compound & system & functional & remark & Sc-C bond length in the transition state (breaking bond) [angstrom] & Bader charge on the adsorbate in the transition state (net) [e] & ZPE(TS) − ZPE(reactant state) [eV] \\
\hline
reaction Sc(N(CH3)2)3* → Sc(N(CH3)2)2* + N(CH3)2* on Al/Sc-terminated Al3Sc(111) precovered with 3.4 CH3CH(CH2)CH3 per nm² & 2.03 nm² cell & rev-vdW-DF2 & the saddle has no imaginary mode on a rigid slab & 2.98 & -0.45 & 0.06 \\